First-principles data

- Zr-Mn-Sn compound ZrMn6Sn6 [P6/mmm, #191]: r2SCAN bulk modulus B 69 GPa
- zirconium vanadium oxide (ZrV2O4) [Cmmm, #65]: r2SCAN+U formation enthalpy -2.70 eV/atom
- Mn-Al compound Mn3Al5 [I4/mmm, #139]: r2SCAN formation enthalpy -0.26 eV/atom
- Ba2Lu2O5 [Ima2]: r2SCAN volume 17.8 Å³ per atom
- barium hafnium oxide (Ba2Hf7O16) [R-3, #148], temperature: 300: HSE06 HSE06 BTE lattice thermal conductivity κL in the best-conducting direction at 300 K 5.89 W/(m K), Tr(κL)/3 of the isotope-pure crystal at 300 K from the phonon Boltzmann equation with HSE06 4.63 W/(m K), four-phonon scattering fraction for heat-carrying phonons at 300 K (BTE, HSE06) 7.5 %, cutoff MFP giving half of the total lattice thermal conductivity at 300 K by the BTE with the HSE06 hybrid functional 30.4 nm, 300 K lattice thermal conductivity (LTC) along a from the Peierls–Boltzmann equation using HSE06 3.99 W/(m K), b-axis lattice thermal conductivity at 300 K (HSE06, phonon BTE) 3.99 W/(m K)
- sodium zinc indium telluride (NaZn2InTe4) [I-42m, #121]: r2SCAN lattice thermal conductivity along the most conductive direction at 300 K (BTE, r2SCAN) 2.21 W/(m K)
- Ta-Mn-Pd compound TaMn2Pd9 [I4/mmm, #139]: r2SCAN mass per unit volume 11.48 g/cm³, signed distance to the hull of all other phases (positive above) 51 meV atom⁻¹, cohesion energy 4.67 eV/atom, DOS at EF 0.59 per eV per atom
- CaSbO2Cl [Cmcm, #63], (010) surface plane: r2SCAN+rVV10 surface energy σ 0.56 J/m^2
- silver magnesium indium selenide (AgMg2InSe4) [Pmn21, #31]: HSE06 calculated lowest direct bandgap 2.23 eV
- Er3O4Cl [Cmcm, #63]: r2SCAN, harmonic softest optical mode frequency at the Γ point (r2SCAN, negative for an unstable mode) 44 cm-1, highest zone-centre mode frequency from r²SCAN, neglecting LO–TO splitting 635 cm-1, lowest cell-doubling phonon frequency (r2SCAN, negative if imaginary) 16 cm-1, max. imag. phonon freq. (r2SCAN, listed as negative, 0 if none) 0 cm-1, highest phonon frequency calculated with r2SCAN 687 cm-1, ⟨ωph⟩ (r2SCAN) 291 cm-1
- tantalum telluride (Ta2Te) [P4/nmm, #129]: r2SCAN+rVV10 volume 21.5 Å³ per atom
- copper tin bromide (Cu2SnBr6) [R-3, #148]: perturbation theory (r2SCAN) optical dielectric constant (AMSET input) 6.8
- Y-In-Sn compound Y2InSn3 [Amm2, #38]: r2SCAN bulk modulus B 61 GPa
- yttrium aluminum monoclinic [P21/c, #14]: r2SCAN0 calculated lowest direct bandgap 7.22 eV, mass per unit volume 4.57 g/cm³, signed distance to the hull of all other phases (positive above) 22 meV atom⁻¹; vs observed: density = 4.497 g/cm³ (ceramic, 99.5% dense, spark plasma sintered at 1800 C, Archimedes)
- manganese carbide (Mn5C2) [C2/c, #15], no spin: r2SCAN mass per unit volume 8.07 g/cm³, cohesion energy 4.23 eV/atom, DOS at EF 0.981 per eV per atom; vs observed: Mn5C2 (C2/c): density = 7.36 g/cm³ (X-ray)
- ordered Hf0.25Zr0.75O2 [I-42m, #121]: PBE0 ε(0) 54.9